Q: What does DFT (LDA) give for Hg2Mg2Zn2SSe5 [Cm] (remark: doubtful: it includes the strain energy of another functional's geometry)?
A: The enthalpy of formation is -0.68 eV/atom.

Q: What does OFR2 give for Ga2Mo2C [P6_3/mmc] (remark: doubtful: it includes the strain energy of another functional's geometry)?
A: The enthalpy of formation is -0.18 eV/atom.

Task: estimate the DFT-PBEsol result for In3Tl5Te4 [P3m1].
Answer: enthalpy of formation -0.20 eV/atom

Q: What does r2SCAN+SOC give for TaSn2 [Fddd] (remark: doubtful: it includes the strain energy of another functional's geometry)?
A: The enthalpy of formation is 0.01 eV/atom.

Task: estimate the hybrid DFT (HSE06) result for AuMgCa2 [P4/mmm] (remark: doubtful: it includes the strain energy of another functional's geometry).
Answer: enthalpy of formation -0.39 eV/atom

Task: estimate the DFT-PBEsol result for Au4NiCoMg6 [I4/mmm] (remark: doubtful: it relaxed to a cell whose proportions differ from the given one's by over 8%).
Answer: enthalpy of formation -0.37 eV/atom

Task: estimate the DFT (LDA) result for Ag3NiHf2 [P4mm] (remark: doubtful: it includes the strain energy of another functional's geometry).
Answer: enthalpy of formation -0.18 eV/atom

Task: estimate the DFT (LDA) result for MgZn5B2N6 [I4/mmm] (remark: doubtful: it includes the strain energy of another functional's geometry).
Answer: enthalpy of formation -0.34 eV/atom

Task: estimate the hybrid DFT (HSE06) result for Ga4Ti2Ca [I4/mmm] (remark: doubtful: it includes the strain energy of another functional's geometry).
Answer: enthalpy of formation -0.45 eV/atom

Task: estimate the DFT-PBEsol result for CoMn3 [P4/mmm] (remark: doubtful).
Answer: enthalpy of formation 0.04 eV/atom

Q: What does DFT-PBEsol give for CdNa2STe [P3m1]?
A: The enthalpy of formation is -0.82 eV/atom.

Q: What does SG4 give for Sr2N2F [C2/c] (remark: doubtful: it includes the strain energy of another functional's geometry)?
A: The enthalpy of formation is -1.50 eV/atom.

Q: What does DFT-PBEsol give for KRbCl2F12 [R-3]?
A: The enthalpy of formation is -1.34 eV/atom.

Q: What does SevenNet-0+D3(BJ) (machine-learned potential) give for Mo4WS5Se5 [Cm]?
A: The enthalpy of formation is -0.88 eV/atom.

Task: estimate the DFT-PBEsol result for SnGe2SiO8 [P2/m].
Answer: enthalpy of formation -1.93 eV/atom

Q: What does DFT (r2SCAN) give for Sr5Se4Te [I4/m]?
A: The enthalpy of formation is -2.30 eV/atom.

Task: estimate the PET-MAD-S 1.6 (machine-learned potential) result for BiSn2Au2Ag8Sb3 [Fmm2].
Answer: enthalpy of formation 0.12 eV/atom

Q: What does DFT (r2SCAN) give for CoTeBr [Pmmn] (remark: doubtful: it includes the strain energy of another functional's geometry)?
A: The enthalpy of formation is -0.35 eV/atom.

Q: What does HSE06+D3(BJ) give for HfTiTe6 [P1] (remark: doubtful: it includes the strain energy of another functional's geometry)?
A: The enthalpy of formation is -0.62 eV/atom.

Task: estimate the WC result for Cs2Ga3 [I4/mmm] (remark: doubtful: it includes the strain energy of another functional's geometry).
Answer: enthalpy of formation -0.16 eV/atom

Task: estimate the DFT (r2SCAN) result for K2CsOCl [P4/mbm].
Answer: enthalpy of formation -1.55 eV/atom

Q: What does MACE-MPA-0 (machine-learned potential) give for TaRuCu3Pt [R3m]?
A: The enthalpy of formation is -0.07 eV/atom.

Task: estimate the hybrid DFT (HSE06) result for Cu2Au3Ge [P4/mmm] (remark: doubtful: it includes the strain energy of another functional's geometry).
Answer: enthalpy of formation 0.02 eV/atom

Task: estimate the rVV10 result for a 2D form of MoWNbSe6 [Cm] (1-layer-thick film).
Answer: enthalpy of formation -0.51 eV/atom